Calculations on barium magnesium arsenide (BaMgAs$_{2}$) (space group #44) with DFT (r2SCAN) yield a total magnetic moment per atom of 0.00 μB per atom.

With AMSET (on r2SCAN's bands), we obtain for HP3-SiS$_{2}$ an electron drift mobility in the photodiode of 95.7 cm²/(V s) and a μ$_{p}$ in the photodiode of 23.9 cm²/(V s).

With DFT (r2SCAN), we obtain for Ir$_{2}$Al$_{3}$ intermetallic (space group #116) a net transport spin polarization along the majority-spin direction of 0.00 %, a lowest Drude plasma frequency in any crystal direction of 2.68 eV, a largest principal plasma frequency of 4.83 eV, an electron mean free path–resistivity product λρ_0 of 23.3 10⁻¹⁶ Ω m², a resistivity times electron mean free path along the axis where the product is smallest of 13.6 10⁻¹⁶ Ω m² and a resistivity–mean free path product along the least favorable axis of 36.3 10⁻¹⁶ Ω m².

With HSEsol, we obtain for YSb3S6 (space group Pmn21) a theoretical bandgap of 1.75 eV.

With DFT (r2SCAN), we obtain for ScMgAl$_{6}$ intermetallic (space group #225) a calculated density of 2.80 g/cm³, a cohesive energy per atom of 3.62 eV/atom and a density of states at the Fermi level of 0.311 per eV per atom.

Calculations on the (2 1 1) surface of copper beryllium silicide (Cu$_{6}$Be$_{2}$Si$_{3}$) (space group #72) with DFT (r2SCAN) (remark: perhaps lowered by a distortion) yield a γ$_{surf}$ of 0.86 J m-2.

With DFT-PBEsol, we obtain for the (01$\bar{1}$2) surface of copper palladium telluride (CuPdTe$_{2}$) (space group #164) a γ$_{surf}$ of 0.51 J m-2.

With DFT (r2SCAN), we obtain for Ir2Ga3 (space group Pbcn) a bulk elastic modulus of 171 GPa.